Calculated properties

1. SbAsTeSe2 [R3m, #160]: HSE06+SOC intrinsic charge-carrier density (ni, 300 K) 3.9e+15 cm^-3, intrinsic charge-carrier density (ni, 600 K) 3.9e+17 cm^-3, intrinsic charge-carrier density (ni, 900 K) 3.3e+18 cm^-3
2. Ru2HfSi [Fm-3m, #225]: r2SCAN+SOC (remark: The undoped crystal's own electrons and holes change the coefficient by 10 μV/K or more up to 10¹⁹ per cm³ at 600 K and up to 10¹⁹ at 900 K, and the second set's often at heavier doping and lower temperature too. Those values hang on the gap, and on giving electrons and holes the same relaxation time. HSE06 gives these bands a gap of 0.80 eV) intrinsic charge-carrier density (ni, 300 K) 8.5e+16 cm^-3, intrinsic charge-carrier density (ni, 600 K) 4.4e+18 cm^-3, intrinsic charge-carrier density (ni, 900 K) 2.2e+19 cm^-3
3. eta-Ta2N3: HSE06+SOC intrinsic charge-carrier density (ni, 300 K) 7e+21 cm^-3, intrinsic charge-carrier density (ni, 600 K) 6.9e+21 cm^-3, intrinsic charge-carrier density (ni, 900 K) 6.9e+21 cm^-3
4. Cu2ZnSnTe2Se2 [C2, #5]: HSE06+SOC intrinsic charge-carrier density (ni, 300 K) 2e+14 cm^-3, intrinsic charge-carrier density (ni, 600 K) 1.2e+17 cm^-3, intrinsic charge-carrier density (ni, 900 K) 1.6e+18 cm^-3
5. SrIn2P2 [P6_3/mmc, #194]: r2SCAN+SOC (remark: The undoped crystal's own electrons and holes change the coefficient by 10 μV/K or more up to 10¹⁸ per cm³ at 900 K, and the second set's often at heavier doping and lower temperature too. Those values hang on the gap, and on giving electrons and holes the same relaxation time. r2SCAN usually makes a gap too narrow. HSE06 gives these bands a gap of 1.03 eV) intrinsic charge-carrier density (ni, 600 K) 3.6e+15 cm^-3, intrinsic charge-carrier density (ni, 900 K) 1.6e+17 cm^-3
6. HgCd2SeS2 [Cmc2_1, #36]: HSE06+SOC intrinsic charge-carrier density (ni, 900 K) 6.6e+15 cm^-3
7. BaIrP [P2_13, #198]: HSE06+SOC intrinsic charge-carrier density (ni, 300 K) 1.2e+21 cm^-3, intrinsic charge-carrier density (ni, 600 K) 1.2e+21 cm^-3, intrinsic charge-carrier density (ni, 900 K) 1.2e+21 cm^-3
8. HgCd3Se4 [P-43m, #215]: HSE06+SOC intrinsic charge-carrier density (ni, 600 K) 1.4e+15 cm^-3, intrinsic charge-carrier density (ni, 900 K) 5.8e+16 cm^-3
9. Ag2Te [P2_12_12_1, #19]: r2SCAN+SOC (remark: The undoped crystal's own electrons and holes change the coefficient by 10 μV/K or more up to 10²⁰ per cm³ at 300 K, up to 10²⁰ at 600 K and up to 10²⁰ at 900 K, and the second set's often at heavier doping and lower temperature too. Those values, of which some even have their sign reversed, hang on the overlap, and on giving electrons and holes the same relaxation time. r2SCAN can close a real gap. HSE06 gives these bands no gap) intrinsic charge-carrier density (ni, 300 K) 2e+19 cm^-3, intrinsic charge-carrier density (ni, 600 K) 2.7e+19 cm^-3, intrinsic charge-carrier density (ni, 900 K) 3.8e+19 cm^-3
10. In2SeS [P3m1]: HSE06+SOC intrinsic charge-carrier density (ni, 600 K) 9.1e+14 cm^-3, intrinsic charge-carrier density (ni, 900 K) 5.8e+16 cm^-3
11. SrYAgTe2S [Cmcm, #63]: HSE06+SOC intrinsic charge-carrier density (ni, 900 K) 9.2e+15 cm^-3
12. NbAs2 [C2/m]: r2SCAN+SOC (remark: The undoped crystal's own electrons and holes change the coefficient by 10 μV/K or more up to 10²⁰ per cm³ at 300 K, up to 10²¹ at 600 K and up to 10²¹ at 900 K, and the second set's often at heavier doping and lower temperature too. Those values, of which some even have their sign reversed, hang on the overlap, and on giving electrons and holes the same relaxation time. r2SCAN can close a real gap. HSE06 gives these bands no gap) intrinsic charge-carrier density (ni, 300 K) 9.9e+19 cm^-3, intrinsic charge-carrier density (ni, 600 K) 1.6e+20 cm^-3, intrinsic charge-carrier density (ni, 900 K) 2.5e+20 cm^-3
13. Cu2InGaO4 [P-3m1, #164]: r2SCAN+SOC (remark: The undoped crystal's own electrons and holes change the coefficient by 10 μV/K or more up to 10¹⁸ per cm³ at 600 K and up to 10¹⁹ at 900 K, and the second set's often at heavier doping and lower temperature too. Those values, of which some even have their sign reversed, hang on the gap, and on giving electrons and holes the same relaxation time. r2SCAN usually makes a gap too narrow. HSE06 gives these bands a gap of 1.86 eV) intrinsic charge-carrier density (ni, 600 K) 1.1e+17 cm^-3, intrinsic charge-carrier density (ni, 900 K) 2.5e+18 cm^-3
14. La3Au3Sb4 [I-43d, #220]: r2SCAN+SOC (remark: The undoped crystal's own electrons and holes change the coefficient by 10 μV/K or more up to 10¹⁸ per cm³ at 600 K and up to 10¹⁹ at 900 K, and the second set's often at heavier doping and lower temperature too. Those values, of which some even have their sign reversed, hang on the gap, and on giving electrons and holes the same relaxation time. r2SCAN usually makes a gap too narrow. HSE06 gives these bands a gap of 0.77 eV) intrinsic charge-carrier density (ni, 600 K) 2.4e+17 cm^-3, intrinsic charge-carrier density (ni, 900 K) 4.3e+18 cm^-3
15. Cu2HgSiTe3S [Cm]: r2SCAN+SOC (remark: The undoped crystal's own electrons and holes change the coefficient by 10 μV/K or more up to 10¹⁸ per cm³ at 300 K, up to 10¹⁹ at 600 K and up to 10²⁰ at 900 K, and the second set's often at heavier doping and lower temperature too. Those values, of which some even have their sign reversed, hang on the gap, and on giving electrons and holes the same relaxation time. r2SCAN usually makes a gap too narrow. HSE06 gives these bands a gap of 0.70 eV) intrinsic charge-carrier density (ni, 300 K) 1.3e+17 cm^-3, intrinsic charge-carrier density (ni, 600 K) 2.4e+18 cm^-3, intrinsic charge-carrier density (ni, 900 K) 9.7e+18 cm^-3
16. CaHgSn [P6_3mc, #186]: r2SCAN+SOC (remark: The undoped crystal's own electrons and holes change the coefficient by 10 μV/K or more up to 10²⁰ per cm³ at 300 K, up to 10²⁰ at 600 K and up to 10²⁰ at 900 K, and the second set's often at heavier doping and lower temperature too. Those values, of which some even have their sign reversed, hang on the overlap, and on giving electrons and holes the same relaxation time. r2SCAN can close a real gap. HSE06 gives these bands no gap) intrinsic charge-carrier density (ni, 300 K) 1.6e+20 cm^-3, intrinsic charge-carrier density (ni, 600 K) 2e+20 cm^-3, intrinsic charge-carrier density (ni, 900 K) 2.6e+20 cm^-3
17. SrIr2B2 [Fddd]: r2SCAN+SOC (remark: The undoped crystal's own electrons and holes change the coefficient by 10 μV/K or more up to 10²¹ per cm³ at 300 K, up to 10²¹ at 600 K and up to 10²¹ at 900 K, and the second set's often at heavier doping and lower temperature too. Those values hang on the overlap, and on giving electrons and holes the same relaxation time. r2SCAN can close a real gap. HSE06 gives these bands no gap) intrinsic charge-carrier density (ni, 300 K) 8.9e+20 cm^-3, intrinsic charge-carrier density (ni, 600 K) 9.4e+20 cm^-3, intrinsic charge-carrier density (ni, 900 K) 1e+21 cm^-3
18. K2SiAs2 [Ibam]: HSE06+SOC intrinsic charge-carrier density (ni, 900 K) 4.7e+15 cm^-3
19. Ag2IF·H2O [P2_1, #4]: r2SCAN+SOC intrinsic charge-carrier density (ni, 900 K) 7.8e+15 cm^-3
20. Ga2Te5 [I4/m, #87]: HSE06+SOC intrinsic charge-carrier density (ni, 900 K) 2.5e+16 cm^-3
21. AgIn2SbTe2 [I-4m2, #119]: r2SCAN+SOC (remark: The undoped crystal's own electrons and holes change the coefficient by 10 μV/K or more up to 10¹⁹ per cm³ at 300 K, up to 10¹⁹ at 600 K and up to 10²⁰ at 900 K, and the second set's often at heavier doping and lower temperature too. Those values, of which some even have their sign reversed, hang on the gap, and on giving electrons and holes the same relaxation time. r2SCAN usually makes a gap too narrow. HSE06 gives these bands a gap of 0.28 eV) intrinsic charge-carrier density (ni, 300 K) 4.4e+17 cm^-3, intrinsic charge-carrier density (ni, 600 K) 2.3e+18 cm^-3, intrinsic charge-carrier density (ni, 900 K) 6.8e+18 cm^-3
22. Zn2Pt3O8 [C2/m]: r2SCAN+SOC intrinsic charge-carrier density (ni, 900 K) 3.6e+16 cm^-3
23. CdS [P63mc]: r2SCAN+SOC intrinsic charge-carrier density (ni, 900 K) 2.1e+15 cm^-3
24. SrAuScSe3 [P2_1/m, #11]: r2SCAN+SOC (remark: The undoped crystal's own electrons and holes change the coefficient by 10 μV/K or more up to 10¹⁹ per cm³ at 300 K, up to 10²⁰ at 600 K and up to 10²⁰ at 900 K, and the second set's often at heavier doping and lower temperature too. Those values, of which some even have their sign reversed, hang on the gap, and on giving electrons and holes the same relaxation time. r2SCAN usually makes a gap too narrow. HSE06 gives these bands a gap of 0.50 eV) intrinsic charge-carrier density (ni, 300 K) 3.5e+18 cm^-3, intrinsic charge-carrier density (ni, 600 K) 2.1e+19 cm^-3, intrinsic charge-carrier density (ni, 900 K) 5.1e+19 cm^-3
25. PbBi4Te7 [P-3m1, #164]: r2SCAN+SOC (remark: The undoped crystal's own electrons and holes change the coefficient by 10 μV/K or more up to 10¹⁹ per cm³ at 300 K, up to 10²⁰ at 600 K and up to 10²⁰ at 900 K, and the second set's often at heavier doping and lower temperature too. Those values, of which some even have their sign reversed, hang on the gap, and on giving electrons and holes the same relaxation time. r2SCAN usually makes a gap too narrow. HSE06 gives these bands a gap of 0.07 eV) intrinsic charge-carrier density (ni, 300 K) 2.1e+18 cm^-3, intrinsic charge-carrier density (ni, 600 K) 1.5e+19 cm^-3, intrinsic charge-carrier density (ni, 900 K) 3.9e+19 cm^-3
26. TlSmSe2 [R-3m, #166]: HSE intrinsic charge-carrier density (ni, 900 K) 2.3e+15 cm^-3
27. InSbTe3 [P2_1/m, #11]: HSE06+SOC intrinsic charge-carrier density (ni, 300 K) 3.6e+19 cm^-3, intrinsic charge-carrier density (ni, 600 K) 6e+19 cm^-3, intrinsic charge-carrier density (ni, 900 K) 1e+20 cm^-3
28. TaN [P-62m]: r2SCAN+SOC (remark: The undoped crystal's own electrons and holes change the coefficient by 10 μV/K or more up to 10²⁰ per cm³ at 300 K, up to 10²¹ at 600 K and up to 10²¹ at 900 K, and the second set's often at heavier doping and lower temperature too. Those values, of which some even have their sign reversed, hang on the overlap, and on giving electrons and holes the same relaxation time. r2SCAN can close a real gap. HSE06 gives these bands no gap) intrinsic charge-carrier density (ni, 300 K) 2e+21 cm^-3, intrinsic charge-carrier density (ni, 600 K) 2e+21 cm^-3, intrinsic charge-carrier density (ni, 900 K) 2e+21 cm^-3
29. Hg2BeTe3 [Cmc2_1, #36]: HSE06+SOC intrinsic charge-carrier density (ni, 600 K) 7.6e+14 cm^-3, intrinsic charge-carrier density (ni, 900 K) 3.6e+16 cm^-3
30. Cu3TaTeSe2S [Cm, #8]: r2SCAN+SOC intrinsic charge-carrier density (ni, 900 K) 1.5e+16 cm^-3
31. SnGe3S4 [Pm, #6]: r2SCAN+SOC (remark: The undoped crystal's own electrons and holes change the coefficient by 10 μV/K or more up to 10¹⁸ per cm³ at 900 K, and the second set's often at heavier doping and lower temperature too. Those values hang on the gap, and on giving electrons and holes the same relaxation time. r2SCAN usually makes a gap too narrow. HSE06 gives these bands a gap of 1.45 eV) intrinsic charge-carrier density (ni, 600 K) 1.1e+15 cm^-3, intrinsic charge-carrier density (ni, 900 K) 1.1e+17 cm^-3
32. Ge4TeSe3 [R3m, #160]: r2SCAN+SOC (remark: The undoped crystal's own electrons and holes change the coefficient by 10 μV/K or more up to 10¹⁸ per cm³ at 300 K, up to 10¹⁹ at 600 K and up to 10²⁰ at 900 K, and the second set's often at heavier doping and lower temperature too. Those values hang on the gap, and on giving electrons and holes the same relaxation time. r2SCAN usually makes a gap too narrow. HSE06 gives these bands a gap of 0.21 eV) intrinsic charge-carrier density (ni, 300 K) 6.7e+17 cm^-3, intrinsic charge-carrier density (ni, 600 K) 7.4e+18 cm^-3, intrinsic charge-carrier density (ni, 900 K) 2.4e+19 cm^-3